| crystal | symmetry | case | method | result |
|---|---|---|---|---|
| rhombohedral Sc$_2$CS | R3m, No. 160 | (0001) plane strained biaxially by +1% | PBEsol on HSE06 bands + spin-orbit coupling | electron mobility at 300 K (normal to the strained plane) 211.4 cm²/(V s) |
| chalcopyrite BeSiN2 | I-42d | +0.75% biaxial strain in the (100) plane | PBEsol on HSE06 bands + spin-orbit coupling | electron mobility at 300 K (normal to the strained plane) 876.0 cm²/(V s); hole mobility at 300 K (mean over directions) 72.13 cm²/(V s); hole mobility at 300 K (in the strained plane, on average) 69.81 cm²/(V s); hole mobility at 300 K (normal to the strained plane) 76.77 cm²/(V s) |